Calculations on a 3-atom Nb cluster on a free monolayer of MoS2, with one top S in 16 missing (lowest form found, unreacted with the surface) with rev-vdW-DF2 (remark: the same calculation in r2SCAN+rVV10 missed its lab check; each separated part has a vacancy of its own; rests on an intact structure that is metastable against reacting with the surface; the flat form isn't level) yield an island binding energy per atom with respect to well-separated adatoms (> 0 if bound) of -0.54 eV and an E_(N−1) + E_1 − E_N (adsorbed clusters and isolated adatom) of -1.02 eV.

Calculations on a 3-atom W cluster on bare hexagonal La2O3(0001) (lowest-lying isomer found, unreacted with the support) with r2SCAN+rVV10 (remark: this method missed its lab check) yield an island binding energy per atom with respect to well-separated adatoms (> 0 if bound) of 2.39 eV, an E_(N−1) + E_1 − E_N (adsorbed clusters and isolated adatom) of 4.07 eV, a formation energy per atom relative to the bulk metal of 3.79 eV and an average energy per atom needed to remove all atoms of the cluster from the surface to vacuum as free atoms of 4.56 eV.

Calculations on a 4-atom Ag cluster on monolayer 1T-SnS2 (lowest form found, unreacted with the surface) with HSE06+D3(BJ)//r2SCAN+rVV10 (remark: the same calculation in r2SCAN+rVV10 missed its lab check) yield an island binding energy per atom with respect to well-separated adatoms (> 0 if bound) of 0.29 eV, an average energy per atom needed to remove all atoms of the cluster from the surface to vacuum as free atoms of 1.86 eV and an E_2 + E_2 − E_N (adsorbed clusters, N the total number of atoms) of 1.67 eV.

Calculations on a 4-atom Nb cluster on bare tetragonal W2N(001), of the β-Mo2N type (lowest form found, unreacted with the surface) with RPBE (remark: the same calculation in r2SCAN+rVV10 missed its lab check; rests on an intact structure that is metastable against reacting with the surface; the surface is metastable, as it has a lower form) yield an island binding energy per atom with respect to well-separated adatoms (> 0 if bound) of 0.72 eV, an E_(N−1) + E_1 − E_N (adsorbed clusters and isolated adatom) of 1.59 eV, a formation energy per atom relative to the bulk metal of 0.63 eV, an average energy per atom needed to remove all atoms of the cluster from the surface to vacuum as free atoms of 5.76 eV and an E_2 + E_2 − E_N (adsorbed clusters, N the total number of atoms) of 1.84 eV.

Calculations on a 6-atom Cu cluster on bare Si(100), with buckled dimers (p(2×2)) (lowest form found, unreacted with the surface) with rev-vdW-DF2 (remark: the same calculation in r2SCAN+rVV10 missed its lab check; may include a change of the surface itself; an atom lies within the surface; includes the cost of raising sunken adatoms to the surface; the intact adatom is only metastable) yield an island binding energy per atom with respect to well-separated adatoms (> 0 if bound) of 0.29 eV.

Calculations on a 2-atom Mo cluster on bare GaN(10-10) (lowest form found, unreacted with the surface) with r2SCAN+rVV10 (remark: this method missed its lab check; the intact adatom is only metastable) yield an island binding energy per atom with respect to well-separated adatoms (> 0 if bound) of 0.96 eV and an E_(N−1) + E_1 − E_N (adsorbed clusters and isolated adatom) of 1.92 eV.

With RPBE, we obtain for a 5-atom Sn cluster on Ru(0001) covered by a full monolayer of H in fcc hollow sites (lowest-lying isomer found, unreacted with the support) (remark: the same calculation in r2SCAN+rVV10 missed its lab check; includes the adatoms' reaction with the surface's H) an island binding energy per atom with respect to well-separated adatoms (> 0 if bound) of -0.03 eV and an E_(N−1) + E_1 − E_N (adsorbed clusters and isolated adatom) of -0.20 eV.

With RPBE, we obtain for Ni_3 on bare CoSi2(111) terminated by a Si-Co-Si trilayer (lowest-lying isomer found, unreacted with the support) (remark: the same calculation in r2SCAN+rVV10 missed its lab check; the flat form isn't level) an island binding energy per atom with respect to well-separated adatoms (> 0 if bound) of -0.52 eV, an E_(N−1) + E_1 − E_N (adsorbed clusters and isolated adatom) of -0.06 eV, a formation energy per atom relative to the bulk metal of -0.36 eV and an average energy per atom needed to remove all atoms of the cluster from the surface to vacuum as free atoms of 4.50 eV.

Calculations on Mg3 on θ-TaN(0001) terminated by a full NH layer in place of the next N (lowest-lying isomer found, unreacted with the support) with DFT-PBEsol (remark: the same calculation in r2SCAN+rVV10 missed its lab check; rests on an intact structure that is metastable against reacting with the surface; an idealized termination) yield an island binding energy per atom with respect to well-separated adatoms (> 0 if bound) of -0.17 eV, an E_(N−1) + E_1 − E_N (adsorbed clusters and isolated adatom) of -0.41 eV, a formation energy per atom relative to the bulk metal of 0.19 eV and an average energy per atom needed to remove all atoms of the cluster from the surface to vacuum as free atoms of 1.53 eV.

Calculations on Fe_5 cluster on the clean RuO2(110) surface (lowest-lying isomer found, unreacted with the support) with RPBE (remark: the same calculation in r2SCAN+rVV10 missed its lab check; rests on an intact structure that is metastable against reacting with the surface; the slab's magnetism may be an artefact) yield an island binding energy per atom with respect to well-separated adatoms (> 0 if bound) of 0.20 eV, an E_(N−1) + E_1 − E_N (adsorbed clusters and isolated adatom) of 0.31 eV, a formation energy per atom relative to the bulk metal of 0.74 eV, an average energy per atom needed to remove all atoms of the cluster from the surface to vacuum as free atoms of 3.54 eV and an E_3 + E_2 − E_N (adsorbed clusters, N the total number of atoms) of 0.81 eV.

With rev-vdW-DF2, we obtain for a 2-atom Co cluster on bare monoclinic ZrO2(-111) (lowest form found, unreacted with the surface) (remark: the same calculation in r2SCAN+rVV10 missed its lab check; rests on an intact structure that is metastable against reacting with the surface) an island binding energy per atom with respect to well-separated adatoms (> 0 if bound) of 0.93 eV and an E_(N−1) + E_1 − E_N (adsorbed clusters and isolated adatom) of 1.87 eV.

Calculations on Fe_2 on clean rutile TiO2(110) (lowest-lying isomer found, unreacted with the support) with DFT-PBEsol (remark: the same calculation in r2SCAN+rVV10 missed its lab check; depends on the slab's thickness) yield an island binding energy per atom with respect to well-separated adatoms (> 0 if bound) of 0.05 eV, an E_(N−1) + E_1 − E_N (adsorbed clusters and isolated adatom) of 0.11 eV, a formation energy per atom relative to the bulk metal of 2.24 eV and an average energy per atom needed to remove all atoms of the cluster from the surface to vacuum as free atoms of 3.41 eV.

Calculations on a cluster of 3 Ti atoms on the clean β-Mo2N(001) surface (lowest-lying isomer found, unreacted with the support) with RPBE (remark: the same calculation in r2SCAN+rVV10 missed its lab check) yield an island binding energy per atom with respect to well-separated adatoms (> 0 if bound) of 0.42 eV.

With rev-vdW-DF2, we obtain for a 6-atom Zn cluster on 4H-SiC(0001), with one H on each top Si atom (lowest form found, unreacted with the surface) (remark: the same calculation in r2SCAN+rVV10 missed its lab check; a larger cell may hold a lower, longer shape) an island binding energy per atom with respect to well-separated adatoms (> 0 if bound) of 0.17 eV, an E_(N−1) + E_1 − E_N (adsorbed clusters and isolated adatom) of 0.21 eV, a formation energy per atom relative to the bulk metal of 0.84 eV, an average energy per atom needed to remove all atoms of the cluster from the surface to vacuum as free atoms of 0.26 eV, an E_4 + E_2 − E_N (adsorbed clusters, N the total number of atoms) of 0.33 eV and an E_3 + E_3 − E_N (adsorbed clusters, N the total number of atoms) of 0.50 eV.

With RPBE, we obtain for Bi cluster with 5 atoms on Ir(111) (lowest-lying isomer found, unreacted with the support) (remark: the same calculation in r2SCAN+rVV10 missed its lab check; a larger cell may hold a lower, longer shape) an island binding energy per atom with respect to well-separated adatoms (> 0 if bound) of -0.20 eV, an E_(N−1) + E_1 − E_N (adsorbed clusters and isolated adatom) of -0.36 eV, an average energy per atom needed to remove all atoms of the cluster from the surface to vacuum as free atoms of 3.44 eV and an E_3 + E_2 − E_N (adsorbed clusters, N the total number of atoms) of -0.57 eV.

Calculations on a cluster of 3 Re atoms on the clean β-Si3N4(0001) surface (lowest-lying isomer found, unreacted with the support) with r2SCAN+rVV10 (remark: this method missed its lab check; the surface is metastable, as it has a lower form) yield an island binding energy per atom with respect to well-separated adatoms (> 0 if bound) of 0.82 eV, a formation energy per atom relative to the bulk metal of 1.39 eV and an average energy per atom needed to remove all atoms of the cluster from the surface to vacuum as free atoms of 6.57 eV.

Calculations on a 2-atom Ta cluster on bare ZrN(100) (lowest form found, unreacted with the surface) with RPBE (remark: the same calculation in r2SCAN+rVV10 missed its lab check) yield an island binding energy per atom with respect to well-separated adatoms (> 0 if bound) of 1.08 eV, an E_(N−1) + E_1 − E_N (adsorbed clusters and isolated adatom) of 2.16 eV, a formation energy per atom relative to the bulk metal of 2.42 eV and an average energy per atom needed to remove all atoms of the cluster from the surface to vacuum as free atoms of 5.06 eV.

With RPBE, we obtain for a 5-atom Re cluster on bare TaC(100) (lowest form found, unreacted with the surface) (remark: the same calculation in r2SCAN+rVV10 missed its lab check) an island binding energy per atom with respect to well-separated adatoms (> 0 if bound) of 1.89 eV, an E_(N−1) + E_1 − E_N (adsorbed clusters and isolated adatom) of 2.27 eV, a formation energy per atom relative to the bulk metal of 1.52 eV, an average energy per atom needed to remove all atoms of the cluster from the surface to vacuum as free atoms of 5.52 eV and an E_3 + E_2 − E_N (adsorbed clusters, N the total number of atoms) of 3.48 eV.

Calculations on a 6-atom cluster of magnesium on an α-cristobalite SiO2(101) slab terminated with 4.9 single silanols nm⁻² (lowest-lying isomer found, unreacted with the support) with r2SCAN+rVV10 (remark: this method missed its lab check; may include a change of the surface itself) yield an island binding energy per atom with respect to well-separated adatoms (> 0 if bound) of 0.53 eV, an E_(N−1) + E_1 − E_N (adsorbed clusters and isolated adatom) of 0.58 eV, a formation energy per atom relative to the bulk metal of 1.09 eV, an average energy per atom needed to remove all atoms of the cluster from the surface to vacuum as free atoms of 0.72 eV, an E_4 + E_2 − E_N (adsorbed clusters, N the total number of atoms) of 1.05 eV and an E_3 + E_3 − E_N (adsorbed clusters, N the total number of atoms) of 1.63 eV.